Simulation summary

LiHg<sub>5</sub>O<sub>3</sub>F<sub>5</sub> [R3m, no. 160], on the lattice of LiCd5O3F5
functional: PBEsol
remark: doubtful
density of states within about 0.4 eV of the Fermi energy: 0.121 states/eV per atom

Hf<sub>3</sub>Ti<sub>2</sub>MoN<sub>6</sub> [Pm, no. 6], -2.4% biaxial strain in the (010) plane, other dimensions held
functional: r²SCAN
density of states within about 0.4 eV of the Fermi energy: 0.352 states/eV per atom
mean in-plane stress (negative in compression): -17.91 GPa

HfWO<sub>2</sub> [P-6, no. 174], on the lattice of TiWO2
functional: PBE
density of states within about 0.4 eV of the Fermi energy: 0.493 states/eV per atom

HfNb2TiO8 [Pm], +2.4% uniaxial strain along [100]
functional: LDA
density of states within about 0.4 eV of the Fermi energy: 0.433 states/eV per atom

ordered Hf<sub>0.5</sub>Zr<sub>0.5</sub>Mo<sub>2</sub>N<sub>3</sub> [C2/m, no. 12]
functional: PBEsol
density of states within about 0.4 eV of the Fermi energy: 0.496 states/eV per atom

TaCr<sub>5</sub>N<sub>6</sub> [Cm, no. 8], spins ferromagnetic
functional: LDA
density of states within about 0.4 eV of the Fermi energy: 0.667 states/eV per atom
maximum spin magnetic moment on a single atom: 0.009 μB

RbAgCuBr<sub>4</sub> [P4<sub>2</sub>/mmc, no. 131], +1% biaxial strain in the (100) plane
functional: r²SCAN+D3(BJ)
density of states within about 0.4 eV of the Fermi energy: 0.176 states/eV per atom

MnZn4 [Im-3m], +1% uniaxial strain along [001]
functional: PBE
remark: not the ground state; doubtful
density of states within about 0.4 eV of the Fermi energy: 0.725 states/eV per atom

VNbMo<sub>2</sub>O<sub>10</sub> [P4mm, no. 99]
functional: LAK
remark: doubtful
density of states within about 0.4 eV of the Fermi energy: 0.175 states/eV per atom

GaB<sub>5</sub>N<sub>5</sub>As [P3m1, no. 156]
functional: LAK
density of states within about 0.4 eV of the Fermi energy: 0.280 states/eV per atom

Se [Pmma]
functional: MS2
density of states within about 0.4 eV of the Fermi energy: 0.481 states/eV per atom

Ir5Sn7 [I4mm]
functional: PW91
remark: doubtful
density of states within about 0.4 eV of the Fermi energy: 0.374 states/eV per atom

CoNiSi4 [R-3m], +2% uniaxial strain along [11-20]
functional: LDA
density of states within about 0.4 eV of the Fermi energy: 0.219 states/eV per atom

W3ReSe8 [P-6m2], at 4.5 GPa
functional: optB88-vdW
density of states within about 0.4 eV of the Fermi energy: 0.261 states/eV per atom

ordered W<sub>0.25</sub>Mo<sub>0.75</sub>S<sub>0.25</sub>Te<sub>1.75</sub> [Pm, no. 6], +2.25% shear strain between [010] and [001]
functional: rev-vdW-DF2
density of states within about 0.4 eV of the Fermi energy: 0.346 states/eV per atom
strain energy: 0.959 meV atom⁻¹
tangential stress: 0.551 GPa

Ge<sub>3</sub>Si<sub>2</sub>C [Cm, no. 8], +3% shear strain between [001] and [010]
functional: AM05
remark: doubtful: the cells may differ in a second way, such as a distortion that only some of them made, so their differences needn't come from the stated change
density of states within about 0.4 eV of the Fermi energy: 0.097 states/eV per atom

Zr<sub>3</sub>Si<sub>5</sub>C<sub>4</sub>Ge<sub>4</sub> [Pm, no. 6]
functional: r²SCAN
density of states within about 0.4 eV of the Fermi energy: 0.274 states/eV per atom

Nb<sub>2</sub>ZrMoO<sub>8</sub> [Pmm2, no. 25], -1.5% uniaxial strain along [010]
functional: PBEsol
density of states within about 0.4 eV of the Fermi energy: 0.830 states/eV per atom
strain energy: 2.224 meV atom⁻¹
axial stress under uniaxial loading (tensile positive): -4.289 GPa

TaW2Mo2C5 [P3m1], P3m1 order with 7% unlike pairs
functional: PBEsol
density of states within about 0.4 eV of the Fermi energy: 0.296 states/eV per atom
total energy with respect to the P3m1 configuration with 20% unlike-atom pairs: -0.295 meV atom⁻¹

ordered Si<sub>3.5</sub>Ge<sub>1.5</sub>C<sub>2</sub> [R3m, no. 160], at 3 GPa
functional: LDA
density of states within about 0.4 eV of the Fermi energy: 0.231 states/eV per atom

CoNi3B2 [C2], -2.4% biaxial strain in the (100) plane
functional: PBE
density of states within about 0.4 eV of the Fermi energy: 0.806 states/eV per atom
maximum spin magnetic moment on a single atom: 0.011 μB
strain energy: 12.97 meV atom⁻¹
mean in-plane stress (negative in compression): -10.18 GPa
spin polarization ratio near the Fermi energy: -5.67 %

WMo2ReS8 [Pmm2], -1.2% uniaxial strain along [010]
functional: r²SCAN
density of states within about 0.4 eV of the Fermi energy: 0.228 states/eV per atom

Sn<sub>3</sub>Zr<sub>3</sub>C<sub>4</sub>Ge<sub>2</sub> [P3m1, no. 156]
functional: r²SCAN+rVV10
density of states within about 0.4 eV of the Fermi energy: 0.323 states/eV per atom

Ge2V2Te5 [P-3m1], P-3m1 order with 43% unlike pairs
functional: rVV10
remark: doubtful
density of states within about 0.4 eV of the Fermi energy: 0.659 states/eV per atom
spin polarization ratio near the Fermi energy: 86.03 %

TiWS3Se [P3m1]
functional: LDA
density of states within about 0.4 eV of the Fermi energy: 0.303 states/eV per atom

MgCo<sub>6</sub>Si<sub>4</sub>Ge<sub>2</sub> [P3m1, no. 156], -1% biaxial strain in the (0001) plane
functional: optB86b-vdW
density of states within about 0.4 eV of the Fermi energy: 0.502 states/eV per atom

hexagonal Mg2Ni [P6222], +1% biaxial strain in the (11-20) plane, other dimensions held
functional: r²SCAN
density of states within about 0.4 eV of the Fermi energy: 0.483 states/eV per atom

Ti<sub>2</sub>NbAlC<sub>2</sub> [P3m1, no. 156], at 9 GPa
functional: PBE
density of states within about 0.4 eV of the Fermi energy: 0.318 states/eV per atom

Pb<sub>2</sub>Si<sub>4</sub>CGe<sub>5</sub> [P3m1, no. 156]
functional: r²SCAN
density of states within about 0.4 eV of the Fermi energy: 0.305 states/eV per atom

ThCoSn<sub>4</sub> [Cmcm, no. 63], on the lattice of ThCoGa4
functional: PBEsol
density of states within about 0.4 eV of the Fermi energy: 0.495 states/eV per atom

WReS3Se [P3m1]
functional: PBE+D3(BJ)
density of states within about 0.4 eV of the Fermi energy: 0.434 states/eV per atom
spin polarization ratio near the Fermi energy: 11.70 %
maximum spin magnetic moment on a single atom: 0.372 μB

Ti2CN [Cmmm]
functional: LDA
density of states within about 0.4 eV of the Fermi energy: 0.323 states/eV per atom